Compound, Space group, Theory, Remark, Result
Al1 Ge1 Nb2 Si1, Imm2, PBEsol, -, lowest optical phonon at the zone centre (negative if imaginary) 87.38 cm⁻¹
CsRb2TaTe4, I-42m, PBEsol, without LO-TO splitting, top optical phonon 211 cm-1